{"formula": "Co6NbTa", "sg": "P-6m2", "xc": "DFT-PBEsol", "E_f [eV/atom]": -0.25}
{"formula": "MoTaN2", "sg": "P4/mmm", "xc": "DFT (LDA)", "E_f [eV/atom]": -0.92}
{"formula": "NbTaO5", "sg": "P2/m", "xc": "MS2", "E_f [eV/atom]": -2.75}
{"formula": "FeMnNb2", "sg": "P4/mmm", "xc": "PET-OMat-S (machine-learned potential)", "E_f [eV/atom]": -0.08}